{"compound": "I adsorbed on clean Al(111), coverage 4.8 nm⁻²", "system": "removal of one surface atom as AlI(g), 0.83 nm² slab cell", "method": "RPBE//r2SCAN+rVV10", "remark": "not checked against measurements; an upper bound", "lowest removal energy found among the sites, with any ligands supplied by the surface [eV]": 1.56}
{"compound": "otherwise clean (10-10) surface of wurtzite ZnO at an adsorbed hydrogen coverage of 4.5 atoms nm⁻²", "system": "removal of one surface atom as H2O(g), 1.34 nm² slab cell", "method": "r2SCAN+rVV10", "remark": "not checked against measurements; an upper bound", "lowest removal energy found among the sites, with any ligands supplied by the surface [eV]": 1.59}